DFT results

CdZnGe2P4 in I-4 / DFT-HSE06 / average volume per atom 21 A^3/atom
Mg2CdO3 in P-3m1 / DFT-r2SCAN / average volume per atom 11 A^3/atom
rhombohedral NbCr3S8 in R-3m, no. 166 / DFT-r2SCAN / average volume per atom 19 A^3/atom
Zn2SnSe4 in I-4 / DFT-r2SCAN / average volume per atom 26 A^3/atom
tetragonal Ga2Ba2CsF11 in I4/mmm, no. 139 / DFT-r2SCAN / average volume per atom 17 A^3/atom
NH4MgPO4·H2O in Pc, no spin / r²SCAN+U+rVV10 / average volume per atom 8 A^3/atom
tetragonal Ca8As5Br in I-4, no. 82 / DFT-r2SCAN / average volume per atom 26 A^3/atom
monoclinic V12O29 in C2/m, no. 12 / r²SCAN+U / average volume per atom 12 A^3/atom